HSE06 hybrid DFT run on Ga2GeO5 [No. 58] finished: calculated lowest direct bandgap = 4.50 eV, calculated band gap including spin-orbit coupling = 4.50 eV, theoretical density = 4.92 g/cm^3, decomposition energy (negative if stable) = -4 meV atom⁻¹; vs expt.: density 4.98 g/cm³
HSE06 hybrid DFT run on MnGaN2 [No. 122] finished: calculated bandgap energy = 0.43 eV
rev-vdW-DF2 run on Ta7PdSe [P4/nmm] finished: theoretical density = 14.98 g/cm^3, decomposition energy (negative if stable) = 3 meV atom⁻¹, density of states at the Fermi level = 0.77 per eV per atom
HSE06 hybrid DFT run on CaInB3O7 [No. 67] finished: ΔHf = -2.47 eV per atom
r2SCAN0 run on Sr6MgPt7F42 [R-3] finished: V/N = 15.5 Å³ per atom
r2SCAN+rVV10 run on Nb4P2S21 [No. 5] finished: bulk elastic modulus = 20 GPa
r2SCAN+D4 run on GeSeS [C2/c] finished: calculated lowest direct bandgap = 2.30 eV
r2SCAN+rVV10 run on K2BaGa4Si8Te24 [No. 89] finished: degree of elongation of the equilibrium particle shape = 2.84, flatness of the equilibrium crystal habit = 1, largest {hkl} Wulff area fraction = 39 %, Wulff-shape surface energy Σγ_hkl A_hkl/ΣA_hkl = 0.25 J/m^2, 5 nm particle formation energy = -0.280 eV per atom, particle sphericity from the Wulff construction = 0.83
r2SCAN+rVV10, against HSE06's band edges run on defect chalcopyrite CdAl2S4 [No. 82], point defect Be_Al finished: position of the defect's donor level below E_CBM = 2.92 eV, dopant acceptor ionisation energy from the valence-band edge = 1.10 eV, ionization energy of the deepest defect level, measured from the nearer band edge = 1.10 eV
r2SCAN+rVV10 run on Ba3Ge2Si2Te [No. 11], point defect V_Te⁰, Te-rich chemical potentials finished: E_f = 4.10 eV
r2SCAN meta-GGA run on (110)-oriented Lu3Ga5O12 garnet surface finished: surface energy per unit area = 2.03 J/m^2
r2SCAN meta-GGA run on Co3Ge2S2 [No. 166] finished: theoretical density = 6.75 g/cm^3, decomposition energy (negative if stable) = 170 meV atom⁻¹, energy of cohesion = 4.13 eV per atom, density of states at the Fermi level = 0.26 per eV per atom
r2SCAN meta-GGA run on SrAcAlTiO6 [No. 131] finished: theoretical density = 6.90 g/cm^3, decomposition energy (negative if stable) = -5 meV atom⁻¹, energy of cohesion = 6.59 eV per atom
DD-RSH-CAM with spin-orbit coupling run on ZnScGaTiO6 [No. 2] finished: calculated bandgap energy = 6.20 eV
r2SCANh run on LaSmO2I2 [No. 99] (remark: 4f levels left out) finished: calculated bandgap energy = 4.64 eV
r2SCAN meta-GGA run on Ag3Nb4O12 [No. 146] finished: magnetization M = 0.05 μB/atom
r2SCAN+rVV10 run on K6MnSb5S12 [No. 5] finished: V/N = 28.4 Å³ per atom
r2SCAN+D4 run on Ti3SeS [P4/nmm] finished: V/N = 17.6 Å³ per atom
r2SCAN+rVV10 run on FrCu7 [No. 12] finished: V/N = 23.2 Å³ per atom
r2SCANh run on AgCu3TiTe4 [P-43m] finished: calculated lowest direct bandgap = 1.74 eV, calculated band gap including spin-orbit coupling = 1.68 eV, theoretical density = 6.15 g/cm^3
r2SCAN meta-GGA run on CuBe3AlO5 [No. 166] finished: shear modulus G = 126 GPa, Young's modulus = 314 GPa
r2SCAN meta-GGA run on Ba7Hf4O13 [No. 139] finished: ΔHf = -3.25 eV per atom
r2SCAN+rVV10 run on Ca2ZnAs2 [No. 36] finished: V/N = 23.4 Å³ per atom
r2SCAN meta-GGA run on Ti8IrPt7Ge8 [No. 6] finished: degree of elongation of the equilibrium particle shape = 1.07, flatness of the equilibrium crystal habit = 1.07, largest {hkl} Wulff area fraction = 27 %, Wulff-shape surface energy Σγ_hkl A_hkl/ΣA_hkl = 1.66 J/m^2, 5 nm particle formation energy = -0.627 eV per atom, particle sphericity from the Wulff construction = 0.94
r2SCAN meta-GGA run on Sc3ZrP4 [No. 221], point defect H_i finished: single-atom hydrogen binding energy in the host = -1.21 eV, excess volume of the cell with one added H atom over the pristine cell = 1.6 Å³, ΔM_tot of the cell on adding one H atom = 0.00 Bohr magnetons
HSE06 hybrid DFT run on BeGaSiN3 [Pna21] finished: ΔHf = -1.03 eV per atom
r2SCANh run on Ag15BiAl8B8Se32 [No. 81] finished: calculated band gap including spin-orbit coupling = 1.33 eV, theoretical density = 5.50 g/cm^3, decomposition energy (negative if stable) = 73 meV atom⁻¹
r2SCAN meta-GGA run on SrAl2ThO6 [No. 139] finished: r2SCAN-calculated ε_inf = 4.06
r2SCAN meta-GGA run on Ti2Nb2N3 [Pmma], (100) surface finished: work function Φ = 3.16 eV
r2SCAN meta-GGA run on orthorhombic CaZrO3 finished: r2SCAN-calculated ε_inf = 4.27
r2SCAN meta-GGA run on Ti3Hg2B4 [P-3m1] finished: theoretical density = 8.89 g/cm^3, decomposition energy (negative if stable) = 20 meV atom⁻¹, energy of cohesion = 5.17 eV per atom, density of states at the Fermi level = 0.21 per eV per atom
DFT (PBEsol) run on AcNi2As2 [Pnma], (113) surface, no spin finished: work function Φ = 3.78 eV